Computed values

When Cs5Te2Cl in Cmcm is calculated with DFT-PBE, the density ρ is 2.65 g cm⁻³, the energy relative to the most stable decomposition products is 96 meV/atom and the atomization energy per atom is 2.42 eV per atom.

We ran DFT-r2SCAN on Na2W3Mo3Se6 in P-6 and found that its density ρ is 7.49 g cm⁻³, its energy relative to the most stable decomposition products is 33 meV/atom and its atomization energy per atom is 4.80 eV per atom.

We ran DFT-r2SCAN on Sr3Bi2Fe2O9 in Imm2 and found that its density ρ is 6.45 g cm⁻³, its energy relative to the most stable decomposition products is 49 meV/atom, its atomization energy per atom is 4.91 eV per atom and its electronic density of states at the Fermi level N(EF) is 0.20 per eV per atom.

When Ni6U2O11 in I4/mmm is calculated with r²SCAN+U, the density ρ is 7.14 g cm⁻³.